[r2SCAN+rVV10] CsCl-type ThTe, face: (1 0 0), rich: Th: γ_(100) (most stable termination, Th-rich limit) = 0.91 J m-2, WF of the (100) termination with the lowest surface energy at the Th-rich chemical potential limit = 5.01 eV